formula & system & method & remark & result \\
\hline
hydroxylated ($\bar{1}$11) surface of monoclinic HfO$_2$ with terminal and bridging OH coverages of 2.3 and 2.3 nm⁻², respectively & reaction HfCp(NMe2)3 → Hf(C5H5)(NMe2)2* + NMe2* (HfCp(NMe2)3 = (cyclopentadienyl)tris(dimethylamido)hafnium), 1.31 nm² cell, gas at 10 Pa & transition-state theory on HSE06-D3(BJ)//r2SCAN+rVV10 & r2SCAN+rVV10 missed its lab check on sticking probabilities; the product can fall back, so it assumes a further step that takes 1 s; with estimated vibrations & log10 of the net rate per site in s⁻¹, ignoring competing reactions (150 °C) 4.1; log10 of the net rate per site in s⁻¹, ignoring competing reactions (250 °C) 4.0; log10 of the net rate per site in s⁻¹, ignoring competing reactions (350 °C) 2.4; log10 of the net rate per site in s⁻¹, ignoring competing reactions (450 °C) -0.4 \\
bare TiN(100) & reaction Ru(acac)2(CO)2 → C12H13O6Ru* + H* (by C-H scission, with the H going to the surface's N; Ru(acac)2(CO)2 = bis(acetylacetonato)dicarbonylruthenium), 1.78 nm² cell & r2SCAN+rVV10 & this method missed its lab check on barriers; the adsorbed molecule has a nearly broken bond & activation barrier (from the adsorbed state) 1.42 eV \\